| Compound | Space group | Functional | Remark | Result |
|---|---|---|---|---|
| LiFe₂IO₆ | R3 | DFT (r2SCAN) | - | hole eff. mass (directional harmonic avg.) 1.405 m₀; maximum local spin moment 3.899 μ_B |
| Ca₂AuN | R3̄m | hybrid DFT (HSE06) | doubtful | hole eff. mass (directional harmonic avg.) 0.234 m₀ |